According to MACE-MPA-0 (machine-learned potential), the (111) surface plane of body-centered cubic elemental potassium (16.6 Å thin film) has a surface energy of 0.08 J/m2. Experimentally, K (Im-3m) has a mean surface energy of 0.12 J/m².
At the r²SCAN level, Ag₃In₂BiO₆ [C2/m] shows a highest zone-centre vibration of the computed cell of 586.5 cm⁻¹.
According to SevenNet-0 (machine-learned potential), In₆Sb₂AsP₃ [P31m] has a longitudinal speed of sound in a polycrystal of 3.430 km/s, a transverse speed of sound in a polycrystal of 1.669 km/s and an elastic Debye temperature of 179.4 K.
According to GGA-PBE, Li₄Au₂GaAs [Cm] has a density of states within about 0.4 eV of the Fermi level of 0.232 states/eV per atom.
According to GGA-PBE, Cd3MnZn2O6 [Cm] has a density of states within about 0.4 eV of the Fermi level of 0.113 states/eV per atom, a spin polarisation near the Fermi level of 63.84 %, a largest spin moment on one atom of 4.216 μB and an energy of mixing from CdZnO2 and CdMnO2 in the Cm structure of -9.787 meV/atom.
At the GGA-PBE level, a neutral Ti vacancy (site 1 of 2) in BaSrTi2O6 [R3m] (30-atom cell) shows a calculated widest gap near the Fermi level of 1.787 eV and a calculated gap between filled and empty levels of 0.000 eV. Measurements on Ba0.5Sr0.5TiO3 (alloy, Pm-3m) find an optical gap of 3.96 eV (film).
According to r²SCAN, a neutral Sb vacancy (next to 1 Al and 3 Ga) in GaAl3AsSb3 [R3m] (32-atom cell) has a mean outward shift of the defect site's first shell of neighbours of -0.180 Å and a largest shift of a host atom of 0.630 Å.
At the PBE+D3(BJ) level, an atomically thin sheet of AsSbSTe₂ (with +1.5% equibiaxial strain applied in the sheet plane) (remark: doubtful) shows an electron affinity of 5.31 eV.